Task: estimate the HSE06 hybrid DFT result for oxygen-site fluorine next to a silicon vacancy in zircon (ZrSiO₄) (charge 0, spin 1/2, about Cs symmetry, nucleus: Zr with 8 O at 2.14 to 2.20 Å, 2.16 Å from the atom with the most spin) (remark: the isotropic part is numerically unsure by about 3 MHz; the isotropic part lacks core polarization).
Answer: isotropic ⁹¹Zr hyperfine coupling a 4.10 MHz

Task: estimate the r²SCAN molecular dynamics result for one impact of a neutral 50 eV Ne atom on fluorinated monoclinic HfO₂(-111) surface with 18.3 F atoms per nm² (θ = 0° from the surface normal, impact parameter b = 1.14 Å (F, height 1.0 Å) and 1.30 Å (Hf, depth 0.5 Å), T_slab = 0 K, depth = 0 at the topmost host atom, negative above) (remark: one trajectory, not a mean).
Answer: depth of the projectile (at 20.3 fs) 0.23 Å, depth of the projectile (at 24.2 fs) 0.79 Å, depth of the projectile (at 27.7 fs) 1.23 Å, depth of the projectile (at 57.9 fs) 2.72 Å, depth of the projectile (at 155.1 fs) 1.60 Å and depth of the projectile (at 286.7 fs) 1.42 Å